Simulation summary

HfRuRhIn (space group P4̄3m, No. 215) by PBEsol → bulk modulus 203 GPa